Relaxed structures from a DFT study of an ordered monolayer of the alkyne C20H38 (R-C≡CH → RCC* + ½ H2, R = octadecyl) on bare TiN(100)

They can include metastable forms, forms that only their symmetry keeps from distorting, and reference structures, such as a clean host or a free molecule. Many lattices were held, and may come from another functional. Learned potentials proposed many of the starting structures, and made any amorphous part.

A slab (40 C, 74 H, 20 N and 20 Ti atoms), relaxed in rev-vdW-DF2 with the first 20 atoms held:
154
Lattice="0 10.77 0 -4.1423 -0.8285 0 0 0 48" pbc="T T F"
Ti -2.071 -0.414 1
N 0 0 1
N -2.485 1.657 1
Ti -0.414 2.071 1
Ti -2.9 3.728 1
N -0.828 4.142 1
N -3.314 5.799 1
Ti -1.243 6.213 1
Ti -3.728 7.87 1
N -1.657 8.285 1
N -2.071 -0.414 3.112
Ti 0 0 3.112
Ti -2.485 1.657 3.112
N -0.414 2.071 3.112
N -2.9 3.728 3.112
Ti -0.828 4.142 3.112
Ti -3.314 5.799 3.112
N -1.243 6.214 3.112
N -3.728 7.87 3.112
Ti -1.657 8.285 3.112
N -0.003 0.003 5.249
N -2.488 1.653 5.249
Ti -0.423 2.101 5.23
Ti -2.9 3.733 5.23
N -0.829 4.15 5.249
Ti -1.244 6.215 5.245
Ti -3.726 7.866 5.231
N -1.656 8.278 5.25
Ti -2.068 10.323 5.234
N -3.315 5.799 5.256
N -2.082 -0.402 7.348
Ti -2.495 1.667 7.253
N -0.419 2.053 7.334
N -2.885 3.732 7.318
Ti -3.315 5.799 7.269
N -3.718 7.873 7.325
Ti -0.002 10.76 7.253
N -1.246 6.21 7.352
Ti -0.835 4.133 7.49
Ti -1.667 8.291 7.503
C -0.549 3.997 9.535
C -1.499 8.418 9.562
C -4.124 3.038 10.625
C -1.097 8.58 10.719
H -2.43 2.54 11.76
H -2.648 5.013 11.829
C -3.43 2.998 11.902
H -3.85 9.898 11.894
H -3.724 7.43 12.119
C -0.575 8.745 12.066
H -1.404 -0.042 12.414
C -3.263 4.402 12.515
C -0.438 10.206 12.542
H -3.975 2.347 12.613
H -0.113 5.714 12.565
H -1.221 8.199 12.783
H -1.63 3.901 13.853
C -2.636 4.361 13.908
H -1.931 6.406 13.897
H -3.147 0.585 14.005
C -4.141 9.431 14.006
H -3.197 8.864 14.126
H -0.729 1.493 14.403
C -3.95 0.07 14.567
H -3.238 3.7 14.562
C -2.531 5.743 14.552
H -3.539 6.199 14.601
H -0.75 9.726 14.625
H -0.902 5.291 15.908
H -1.252 7.788 15.942
C -1.919 5.728 15.952
C -3.606 0.067 16.059
H -2.516 1.936 16.107
H -2.709 10.209 16.226
H -0.102 2.928 16.452
H -0.286 0.405 16.618
C -3.361 1.459 16.642
H -2.512 5.055 16.602
C -1.85 7.116 16.59
H -2.867 7.553 16.623
H -0.233 6.686 17.965
C -1.256 7.111 17.997
H -0.612 9.179 18.001
C -3.062 1.441 18.142
H -1.926 3.282 18.196
H -2.191 0.784 18.334
H -3.653 3.489 18.525
H -1.848 6.43 18.64
C -1.208 8.497 18.64
H -3.915 0.98 18.679
C -2.786 2.827 18.725
H -2.23 8.923 18.668
H -3.743 7.233 20.024
C -0.623 8.488 20.052
H -4.116 9.725 20.065
C -2.499 2.809 20.227
H -1.35 4.642 20.27
H -1.638 2.14 20.427
H -3.071 4.861 20.617
H -1.22 7.806 20.689
C -0.574 9.871 20.7
H -1.595 10.301 20.727
H -3.362 2.361 20.76
C -2.207 4.192 20.808
H -3.459 0.313 22.135
H -3.118 8.587 22.087
C -4.136 9.026 22.114
C -1.905 4.171 22.306
H -0.763 6.009 22.34
H -1.04 3.504 22.495
H -2.48 6.218 22.714
H -0.599 9.178 22.749
C -4.071 -0.363 22.765
H -0.944 0.909 22.789
H -2.76 3.72 22.847
C -1.61 5.553 22.889
C -3.498 -0.39 24.182
H -2.792 1.657 24.216
H -2.486 9.929 24.159
C -1.286 5.524 24.382
H -0.162 7.374 24.416
H -0.413 4.863 24.553
C -3.421 0.989 24.837
H -0.288 2.274 24.849
H -1.875 7.56 24.82
H -4.115 9.709 24.811
H -2.13 5.06 24.931
C -0.996 6.903 24.974
H -1.861 0.488 26.251
C -2.868 0.95 26.261
H -2.14 2.988 26.318
C -0.648 6.862 26.461
H -3.708 7.908 26.509
H -3.9 5.391 26.61
H -3.501 0.282 26.878
C -2.787 2.324 26.926
H -3.79 2.793 26.923
H -1.278 8.879 26.929
H -1.472 6.371 27.015
C -0.383 8.239 27.068
H -1.252 1.81 28.356
C -2.254 2.277 28.358
H -1.526 4.332 28.433
C -0.02 8.192 28.553
H -3.115 9.276 28.621
H -3.258 6.74 28.684
H -2.9 1.613 28.964
C -2.177 3.657 29.012
H -3.174 4.125 29.068
H -0.827 7.678 29.109
H -0.688 10.201 29.08
C -3.924 8.749 29.154
H -1.774 3.601 30.036
H -3.642 8.69 30.217

A slab (40 C, 74 H, 20 N and 20 Ti atoms), relaxed in rev-vdW-DF2 with the first 20 atoms held:
154
Lattice="5.7992 3.3138 0 -3.3138 5.7992 0 0 0 48" pbc="T T F"
N 0 0 1
Ti -0.414 2.071 1
N 1.657 2.485 1
Ti 3.728 2.9 1
N -0.828 4.142 1
Ti 1.243 4.556 1
N 3.314 4.971 1
Ti -1.243 6.213 1
N 0.828 6.628 1
Ti 2.9 7.042 1
Ti 0 0 3.112
N -0.414 2.071 3.112
Ti 1.657 2.485 3.112
N 3.728 2.9 3.112
Ti -0.828 4.142 3.112
N 1.243 4.557 3.112
Ti 3.314 4.971 3.112
N -1.243 6.213 3.112
Ti 0.828 6.628 3.112
N 2.9 7.042 3.112
Ti -0.412 2.077 5.239
Ti 3.74 2.865 5.223
Ti 1.206 4.584 5.226
N 3.308 4.966 5.246
Ti 2.917 7.062 5.233
N 1.653 2.482 5.255
N 5.794 3.318 5.272
N -0.825 4.135 5.257
Ti -1.25 6.179 5.25
N 0.828 6.626 5.277
Ti 1.637 2.483 7.249
Ti 3.323 4.981 7.233
N 3.667 2.937 7.251
N 1.266 4.565 7.333
N 2.956 7.014 7.275
N -0.421 2.053 7.385
N -1.252 6.227 7.387
Ti 2.448 9.057 7.376
Ti -0.807 4.149 7.526
Ti 0.822 6.642 7.451
C 1.425 7.631 9.255
C -0.478 4.358 9.591
C 1.975 8.545 9.899
H 0.781 0.996 10.519
C 0.048 4.817 10.615
H 4.303 5.236 10.839
C -0.01 0.338 10.926
H 1.627 5.949 11.388
C 4.693 4.51 11.577
H -2.821 5.525 11.7
C 0.709 5.448 11.756
H -0.495 7.247 11.762
H 3.849 3.861 11.878
H 0.33 2.531 12.461
H 1.047 4.677 12.478
C -0.165 6.484 12.492
C -0.543 1.933 12.786
H -1.907 3.607 12.781
H -1.078 5.984 12.86
H 1.417 7.73 13.307
H -0.151 1.191 13.511
C -1.542 2.841 13.493
H 2.518 3.077 13.737
C 0.534 7.168 13.669
H 3.369 5.567 13.797
C 2.909 2.309 14.434
H -0.048 4.109 14.41
H 0.928 6.401 14.365
C -0.931 3.517 14.72
H 2.024 1.736 14.772
H -2.31 5.183 14.802
H 4.414 3.604 15.305
H -0.538 2.738 15.404
C -1.895 4.416 15.486
C 3.547 3.002 15.64
H 2.159 4.665 15.724
H 3.036 7.135 15.831
H -0.376 5.703 16.332
H 0.645 8.036 16.327
C 2.573 3.9 16.411
H 1.706 3.297 16.745
C -1.24 5.105 16.682
H 0.695 0.969 16.79
H 4.066 5.205 17.281
H -0.816 4.336 17.359
C -2.194 6.001 17.468
C 3.205 4.596 17.619
H 1.805 6.247 17.717
H -3.056 5.401 17.82
H 3.628 3.832 18.301
H -0.675 7.293 18.308
C 2.234 5.486 18.399
H 1.376 4.878 18.747
C -1.534 6.69 18.66
H 0.392 2.547 18.769
H 3.736 6.795 19.247
H -1.105 5.923 19.337
C 0.822 1.782 19.448
C 2.879 6.187 19.597
H 1.485 7.841 19.708
H -0.037 1.178 19.799
H 2.334 3.082 20.289
H 3.312 5.425 20.276
C 1.918 7.078 20.386
C 1.476 2.476 20.641
H 1.061 6.472 20.74
H 0.085 4.129 20.751
H -2.369 5.067 21.224
H 1.908 1.711 21.318
C 0.515 3.364 21.428
C 2.574 7.776 21.58
H 4.502 3.638 21.696
H -0.343 2.758 21.778
H 2.031 4.658 22.272
H 3.007 7.013 22.257
C 4.932 2.871 22.372
C 1.17 4.056 22.622
H -0.21 5.72 22.737
H 0.759 8.068 22.726
H 0.657 0.845 23.214
H 1.597 3.289 23.3
C 0.214 4.95 23.412
C 5.592 3.562 23.567
H 4.233 5.244 23.679
H -0.648 4.349 23.761
H 2.7 8.594 24.245
H 1.747 6.22 24.258
C 4.642 4.466 24.354
C 0.877 5.631 24.607
H 3.769 3.875 24.693
H -0.467 7.324 24.728
H 0.381 2.402 25.224
H 1.292 4.857 25.283
C -0.062 6.54 25.399
C -0.501 1.824 25.561
H -1.84 3.523 25.66
H -0.938 5.958 25.742
H -0.107 1.046 26.244
C -1.442 2.744 26.34
H 1.493 7.772 26.251
C 0.612 7.203 26.6
H 2.592 3.126 26.736
H 3.477 5.479 26.681
H 0.089 4.004 27.201
H 1.007 6.418 27.272
C 2.994 2.328 27.383
C -0.783 3.417 27.544
H -2.154 5.111 27.674
H 2.134 1.774 27.793
H -0.377 2.638 28.218
H 3.516 2.812 28.226
C -1.738 4.321 28.323
H 3.211 7.06 28.727
H -1.233 4.814 29.169

A slab (40 C, 74 H, 20 N and 20 Ti atoms), relaxed in rev-vdW-DF2 with the first 20 atoms held:
154
Lattice="5.7992 3.3138 0 -3.3138 5.7992 0 0 0 48" pbc="T T F"
N 0 0 1
Ti -0.414 2.071 1
N 1.657 2.485 1
Ti 3.728 2.9 1
N -0.828 4.142 1
Ti 1.243 4.556 1
N 3.314 4.971 1
Ti -1.243 6.213 1
N 0.828 6.628 1
Ti 2.9 7.042 1
Ti 0 0 3.112
N -0.414 2.071 3.112
Ti 1.657 2.485 3.112
N 3.728 2.9 3.112
Ti -0.828 4.142 3.112
N 1.243 4.557 3.112
Ti 3.314 4.971 3.112
N -1.243 6.213 3.112
Ti 0.828 6.628 3.112
N 2.9 7.042 3.112
Ti -0.412 2.077 5.239
Ti 3.739 2.866 5.222
Ti 1.208 4.584 5.225
N 3.309 4.966 5.246
Ti 2.917 7.062 5.233
N 1.654 2.482 5.255
N 5.794 3.319 5.271
N -0.825 4.135 5.256
Ti -1.25 6.18 5.25
N 0.828 6.626 5.277
Ti 1.638 2.483 7.249
N 3.666 2.937 7.25
Ti 3.321 4.98 7.233
N 1.268 4.567 7.33
N 2.957 7.014 7.274
N -0.421 2.054 7.386
N -1.253 6.228 7.385
Ti 2.449 9.06 7.379
Ti -0.806 4.148 7.523
Ti 0.825 6.644 7.455
C 1.434 7.65 9.252
C -0.46 4.376 9.586
C 1.993 8.573 9.875
H 0.815 1.019 10.481
C 0.072 4.849 10.599
H 4.35 5.295 10.776
C 0.014 0.377 10.891
H 1.652 5.989 11.357
C 4.723 4.57 11.523
C 0.735 5.494 11.733
H -2.811 5.569 11.677
H -0.467 7.293 11.717
H 3.868 3.936 11.824
H 0.362 2.591 12.402
H 1.073 4.732 12.464
C -0.14 6.538 12.456
C -0.512 1.998 12.729
H -1.866 3.678 12.718
H -1.054 6.043 12.827
H 1.441 7.791 13.262
C -1.509 2.91 13.432
H -0.123 1.258 13.458
C 0.558 7.233 13.627
H 2.549 3.148 13.68
H 3.397 5.641 13.732
H 0.95 6.472 14.331
C 2.933 2.382 14.382
H -0.008 4.161 14.358
H 2.044 1.815 14.72
C -0.9 3.581 14.662
H -2.26 5.264 14.73
H 4.447 3.666 15.253
H -0.523 2.799 15.351
C -1.859 4.494 15.42
C 3.571 3.077 15.587
H 2.205 4.759 15.652
H 3.064 7.225 15.761
H 3.97 2.312 16.282
C 2.604 3.991 16.346
H -0.326 5.763 16.268
C -1.201 5.179 16.615
H 0.757 1.063 16.704
H 1.727 3.403 16.677
H 4.109 5.281 17.22
H -0.793 4.408 17.3
C -2.147 6.094 17.39
C 3.238 4.685 17.554
H 1.861 6.356 17.64
H -3.019 5.509 17.74
H 2.699 1.572 18.229
H 3.647 3.918 18.242
C 2.274 5.59 18.326
C -1.484 6.782 18.581
H 0.462 2.656 18.674
H 1.405 4.996 18.67
H -2.011 3.568 19.179
H -1.068 6.014 19.263
C 0.879 1.89 19.359
C 2.923 6.285 19.526
H 1.546 7.954 19.627
H 0.012 1.299 19.71
H 2.403 3.179 20.197
H 3.343 5.519 20.209
C 1.968 7.189 20.309
C 1.539 2.582 20.55
H 0.163 4.249 20.653
H 1.104 6.594 20.663
H -2.31 5.172 21.143
H 1.963 1.816 21.23
C 0.585 3.483 21.333
C 2.63 7.886 21.5
H 4.562 3.751 21.612
H -0.279 2.886 21.684
H 2.108 4.771 22.173
H 3.059 7.122 22.179
C 4.994 2.989 22.291
C 1.245 4.173 22.526
H -0.129 5.842 22.638
H 4.136 2.39 22.654
H 0.723 0.971 23.113
H 1.67 3.405 23.203
C 0.294 5.072 23.314
C -0.136 0.375 23.476
H 4.303 5.369 23.592
H -0.569 4.475 23.667
H -3.019 5.411 24.155
H 1.827 6.35 24.152
C 4.716 4.593 24.267
C 0.962 5.756 24.506
H 3.846 4.002 24.611
H -0.397 7.438 24.637
H 0.459 2.534 25.126
H 1.386 4.983 25.179
C 0.023 6.659 25.305
C -0.421 1.955 25.469
H -1.759 3.655 25.57
H -0.845 6.069 25.659
H 1.578 7.906 26.134
H -0.023 1.178 26.151
C -1.36 2.875 26.25
C 0.706 7.331 26.497
H 2.673 3.243 26.643
H 3.56 5.612 26.593
H 0.18 4.129 27.106
H 1.117 6.551 27.166
C 3.091 2.452 27.288
C -0.695 3.548 27.452
H -2.055 5.252 27.581
H 2.242 1.891 27.713
H -0.292 2.769 28.127
H 3.621 2.944 28.121
C -1.644 4.46 28.23
H 3.301 7.206 28.634
H -1.136 4.951 29.075

A slab (20 C, 37 H, 12 N and 12 Ti atoms), relaxed in rev-vdW-DF2 with the first 12 atoms held:
81
Lattice="-3.3138 5.7992 0 -4.1423 -0.8285 0 0 0 48" pbc="T T F"
Ti -2.071 -0.414 1
N 0 0 1
Ti -4.557 1.243 1
N -2.485 1.657 1
N -4.971 3.314 1
Ti -2.9 3.728 1
N -2.071 -0.414 3.112
Ti 0 0 3.112
N -4.557 1.243 3.112
Ti -2.485 1.657 3.112
Ti -4.971 3.314 3.112
N -2.9 3.728 3.112
Ti -2.083 -0.375 5.236
Ti -4.557 1.243 5.232
Ti -2.895 3.691 5.247
N -2.486 1.659 5.254
N -4.976 3.321 5.255
N -3.316 5.791 5.255
Ti -0.01 0.009 7.264
N -4.544 1.25 7.322
Ti -4.973 3.307 7.26
N -5.391 5.363 7.335
N -2.908 3.736 7.39
Ti -2.494 1.66 7.493
C -2.19 1.431 9.539
C -1.64 1.028 10.57
H -3.705 4.327 11.023
H -5.355 4.393 11.658
H -4.085 0.027 11.785
C -0.989 0.495 11.755
C -4.324 4.754 11.835
H -3.293 2.255 12.594
H -1.474 0.905 12.664
H -4.946 2.411 13.189
C -3.831 4.261 13.194
C -3.907 2.747 13.372
H -2.789 4.6 13.356
H -4.428 4.747 13.992
H -2.962 0.259 14.259
H -4.612 0.472 14.842
C -3.464 2.305 14.768
H -2.421 2.635 14.944
C -3.568 0.801 15.011
H -4.072 2.835 15.527
H -5.907 4.145 15.903
C -3.129 0.38 16.413
H -3.429 5.161 16.456
H -2.09 0.719 16.593
C -6.535 4.673 16.648
H -3.748 0.907 17.165
H -5.568 2.221 17.543
H -3.096 3.228 18.085
C -6.115 4.25 18.055
C -2.062 3.571 18.285
H -5.08 4.593 18.25
H -6.747 4.773 18.8
H -1.093 1.12 19.19
H -2.767 1.294 19.721
C -5.793 2.32 19.695
C -1.735 1.641 19.927
H -4.761 2.668 19.898
H -2.291 3.669 20.435
H -4.072 4.993 20.862
C -1.331 1.226 21.341
H -5.754 5.166 21.369
H -4.444 0.749 21.548
C -1.413 -0.28 21.585
H -1.977 1.749 22.073
H -3.748 3.084 22.571
H -5.44 3.255 23.041
C -4.34 5.12 23.008
H -3.314 5.476 23.224
C -4.42 3.618 23.271
H -1.682 -0.15 23.727
H -3.465 1.186 24.287
C -4.058 3.242 24.708
H -5.152 1.354 24.81
H -3.041 3.612 24.933
C -4.132 1.738 24.97
H -4.734 3.777 25.402
H -3.837 1.487 26.001

A slab (20 C, 37 H, 12 N and 12 Ti atoms), relaxed in rev-vdW-DF2 with the first 12 atoms held:
81
Lattice="-3.3138 5.7992 0 -4.1423 -0.8285 0 0 0 48" pbc="T T F"
Ti -2.071 -0.414 1
N 0 0 1
Ti -4.557 1.243 1
N -2.485 1.657 1
N -4.971 3.314 1
Ti -2.9 3.728 1
N -2.071 -0.414 3.112
Ti 0 0 3.112
N -4.557 1.243 3.112
Ti -2.485 1.657 3.112
Ti -4.971 3.314 3.112
N -2.9 3.728 3.112
Ti -4.545 1.201 5.241
Ti -2.905 3.767 5.244
Ti -5.385 5.384 5.231
N -2.484 1.665 5.255
N -4.968 3.305 5.255
N -3.314 5.797 5.254
Ti -2.48 1.648 7.261
Ti -4.97 3.32 7.259
N -5.397 5.379 7.323
N -4.553 1.259 7.357
N -2.892 3.716 7.376
Ti -7.447 4.969 7.499
C -0.235 0.066 9.557
C -0.761 0.178 10.669
H -2.898 1.831 11.328
C -1.439 0.344 11.944
H -5.522 1.689 11.938
H -5.519 5.348 12.05
C -2.123 1.716 12.11
H -0.723 0.197 12.776
H -4.199 3.38 13.019
C -2.735 1.861 13.502
H -2.657 4.019 13.599
H -3.478 1.053 13.661
C -3.398 3.211 13.763
H -1.946 1.694 14.263
H -5.449 4.846 14.756
C -3.969 3.323 15.177
H -4.709 2.512 15.338
H -3.893 5.481 15.304
C -4.627 4.668 15.476
H -3.16 3.141 15.912
H -3.349 0.491 16.474
C -5.172 4.78 16.9
H -1.79 1.141 16.994
H -5.904 3.967 17.079
C -2.519 0.328 17.188
H -4.35 4.612 17.622
H -4.552 1.953 18.191
C -3.046 0.457 18.616
H -2.991 2.619 18.687
H -3.771 -0.358 18.816
C -3.712 1.803 18.898
H -2.214 0.302 19.33
H -5.757 3.411 19.916
C -4.224 1.941 20.331
H -4.196 4.103 20.375
H -4.936 1.119 20.547
C -4.902 3.281 20.608
H -3.381 1.803 21.036
H -6.957 4.866 21.652
C -5.389 3.428 22.049
H -2.086 -0.208 22.068
H -6.083 2.596 22.288
C -6.086 4.759 22.326
H -4.53 3.312 22.739
H -4.832 0.52 23.406
H -3.279 1.277 23.777
C -6.542 4.913 23.777
H -3.073 4.901 24.039
C -3.941 0.434 24.059
H -5.666 4.819 24.447
H -1.853 2.83 25.167
C -4.367 0.593 25.519
H -4.444 2.773 25.556
H -0.877 0.573 25.799
C -5.091 1.911 25.79
H -3.473 0.517 26.167
H -5.398 2 26.844

A slab (20 C, 37 H, 12 N and 12 Ti atoms), relaxed in rev-vdW-DF2 with the first 12 atoms held:
81
Lattice="-3.3138 5.7992 0 -4.1423 -0.8285 0 0 0 48" pbc="T T F"
Ti -2.071 -0.414 1
N 0 0 1
Ti -4.557 1.243 1
N -2.485 1.657 1
N -4.971 3.314 1
Ti -2.9 3.728 1
N -2.071 -0.414 3.112
Ti 0 0 3.112
N -4.557 1.243 3.112
Ti -2.485 1.657 3.112
Ti -4.971 3.314 3.112
N -2.9 3.728 3.112
Ti -4.561 1.284 5.24
Ti -2.899 3.728 5.232
Ti -5.375 5.347 5.244
N -4.142 -0.82 5.256
N -2.481 1.65 5.256
N -4.971 3.315 5.254
Ti -2.482 1.667 7.262
N -2.911 3.728 7.323
Ti -7.452 4.965 7.26
N -2.067 -0.401 7.378
N -4.546 1.228 7.356
Ti -4.961 3.317 7.499
C -5.156 3.149 9.556
C -5.595 2.837 10.668
H -2.824 1.332 11.331
H -1.147 1.253 11.903
C -2.01 3.248 11.943
C -2.13 1.719 12.1
H -3.016 3.699 12.061
H -5.536 2.819 12.772
H -3.43 -0.604 13.024
C -2.614 1.345 13.5
H -5.054 5.168 13.543
C -2.721 -0.157 13.748
H -3.6 1.817 13.686
H -1.927 1.785 14.25
H -3.161 4.183 14.767
C -3.159 -0.488 15.176
H -5.602 3.332 15.251
H -4.138 -0.008 15.379
C -6.577 3.815 15.465
H -2.446 -0.029 15.889
H -3.685 2.374 16.494
C -2.844 4.327 16.903
H -1.98 2.344 16.956
H -3.817 4.811 17.123
C -2.95 2.829 17.186
H -6.257 3.954 17.601
H -4.195 0.558 18.226
C -3.343 2.507 18.628
H -2.482 0.523 18.66
C -3.447 1.008 18.907
H -4.314 2.991 18.861
H -2.606 2.959 19.319
H -3.875 5.376 19.965
C -3.818 0.685 20.354
H -6.296 4.488 20.365
H -4.778 1.18 20.606
C -7.25 4.986 20.633
H -3.063 1.126 21.034
H -4.377 3.573 21.714
H -2.652 3.486 22.087
C -3.454 5.496 22.086
H -1.085 0.208 22.358
C -3.592 4 22.368
H -6.82 5.096 22.75
H -4.881 1.781 23.48
H -3.153 1.666 23.825
C -3.922 3.69 23.828
C -4.08 2.199 24.119
H -4.856 4.216 24.111
H -3.131 4.109 24.479
H -1.228 0.805 25.252
H -3.638 -0.15 25.625
C -4.393 1.898 25.585
C -4.561 0.405 25.866
H -5.314 2.438 25.875
H -3.586 2.31 26.22
H -0.659 1.039 26.923

A slab (40 C, 74 H, 28 N and 28 Ti atoms), relaxed in rev-vdW-DF2 with the first 28 atoms held:
170
Lattice="-5.7992 7.4561 0 -5.7992 -3.3138 0 0 0 48" pbc="T T F"
Ti -6.214 -1.243 1
N -4.142 -0.829 1
Ti -2.071 -0.414 1
N 0 0 1
N -6.628 0.828 1
Ti -4.557 1.243 1
N -2.485 1.657 1
N -9.113 2.485 1
Ti -7.042 2.9 1
N -4.971 3.314 1
Ti -2.9 3.728 1
Ti -9.527 4.556 1
N -7.456 4.971 1
Ti -5.385 5.385 1
N -6.214 -1.243 3.112
Ti -4.142 -0.829 3.112
N -2.071 -0.414 3.112
Ti 0 0 3.112
Ti -6.628 0.828 3.112
N -4.557 1.243 3.112
Ti -2.485 1.657 3.112
Ti -9.113 2.485 3.112
N -7.042 2.9 3.112
Ti -4.971 3.314 3.112
N -2.9 3.728 3.112
N -9.527 4.557 3.112
Ti -7.456 4.971 3.112
N -5.385 5.385 3.112
Ti -6.179 -1.229 5.234
Ti -2.103 -0.414 5.235
Ti -4.557 1.241 5.233
N -9.108 2.488 5.247
Ti -7.008 2.905 5.228
Ti -2.933 3.716 5.229
Ti -9.529 4.578 5.216
Ti -5.387 5.367 5.227
N -4.143 -0.824 5.254
N -0.006 -0.002 5.251
N -6.637 0.828 5.255
N -2.476 1.661 5.255
N -4.97 3.311 5.254
N -7.457 4.973 5.25
Ti -9.115 2.475 7.237
Ti -5.789 -3.3 7.251
Ti -6.614 0.836 7.262
N -4.55 1.224 7.324
Ti -2.497 1.658 7.256
N -7.068 2.903 7.335
N -9.521 4.53 7.303
Ti -7.466 4.974 7.256
N -6.228 -1.238 7.361
N -2.06 -0.403 7.367
N -8.692 0.422 7.372
N -5.387 5.401 7.375
Ti -4.141 -0.827 7.488
Ti -4.98 3.343 7.483
C -4.116 -1.263 9.543
C -5.144 3.036 9.53
C -4.06 -2.021 10.519
C -5.335 2.327 10.524
H -6.755 -0.056 10.617
H -5.274 6.243 10.681
H -7.684 1.157 11.532
H -8.883 3.858 11.505
C -6.774 0.527 11.558
C -5.513 1.407 11.631
C -11.025 3.502 11.628
C -9.812 4.455 11.596
H -0.356 -0.044 11.683
H -4.635 0.735 11.663
H -2.343 1.391 11.955
H -6.513 4.349 12.08
H -5.519 1.96 12.59
H -9.736 4.966 12.576
H -5.896 -1.055 12.72
H -4.255 5.207 12.7
C -6.8 -0.418 12.757
C -5.147 5.853 12.812
C -2.234 2.007 12.87
H -3.143 2.638 12.92
C -6.386 4.976 12.982
H -7.285 5.621 13.044
H -3.535 -0.408 13.403
H -7.683 2.574 13.521
H -6.707 0.179 13.686
H -10.786 3.122 13.742
H -1.253 0.468 14.031
C -2.158 1.103 14.102
H -5.394 3.467 14.177
C -6.309 4.091 14.228
C -3.379 0.212 14.307
H -4.286 0.842 14.398
C -7.528 3.192 14.427
H -8.436 3.82 14.519
H -4.675 -2.186 14.832
H -8.801 0.774 14.934
H -2.01 1.73 15.004
H -6.177 4.729 15.125
H -2.373 -1.335 15.438
C -3.271 -0.694 15.531
H -6.512 1.648 15.556
C -7.419 2.279 15.648
C -4.503 -1.573 15.739
H -5.402 -0.931 15.834
C -8.642 1.384 15.845
H -9.546 2.016 15.942
H -5.799 6.792 16.238
H -4.122 2.276 16.345
H -3.105 -0.076 16.435
H -7.262 2.894 16.556
H -9.303 4.324 16.857
C -4.401 -2.49 16.955
H -7.631 -0.172 16.962
C -8.534 0.463 17.059
C -11.433 4.087 17.15
H -0.734 0.586 17.245
C -3.962 2.888 17.255
H -4.865 3.523 17.349
H -6.937 4.993 17.65
H -5.242 0.463 17.762
H -4.236 -1.88 17.864
H -8.373 1.072 17.971
H -4.639 5.836 18.265
H -2.955 1.335 18.378
C -5.536 6.479 18.364
C -3.859 1.969 18.471
C -6.769 5.6 18.561
C -5.084 1.078 18.67
H -7.667 6.243 18.66
H -5.988 1.711 18.763
H -8.064 3.184 19.077
H -6.347 -1.359 19.197
H -11.168 3.773 19.275
H -3.699 2.581 19.381
H -5.766 4.039 19.672
H -4.066 -0.464 19.798
C -6.664 4.68 19.776
C -4.975 0.165 19.89
C -7.893 3.798 19.984
C -6.193 -0.734 20.097
H -8.793 4.437 20.084
H -7.101 -0.106 20.185
H -9.17 1.377 20.513
H -1.653 0.154 20.655
H -6.492 5.29 20.684
H -4.818 0.781 20.797
H -6.877 2.25 21.101
H -5.167 -2.26 21.239
C -7.779 2.884 21.203
C -6.075 -1.631 21.329
C -9 1.993 21.418
H -9.904 2.625 21.524
C -1.493 0.786 21.55
H -2.4 1.415 21.64
H -4.471 2.865 21.942
H -7.612 3.5 22.108
H -8.606 5.837 22.139
H -5.915 -1.001 22.226
H -7.964 0.457 22.529
C -8.874 1.077 22.636
H -6.277 6.708 22.687
C -1.374 -0.106 22.787
C -4.294 3.491 22.834
C -2.612 -0.973 23.011
H -5.206 4.087 22.999
H -3.509 -0.349 23.161
H -8.716 1.696 23.539
H -1.196 0.528 23.675
H -4.17 2.816 23.696
H -8.303 5.832 23.893
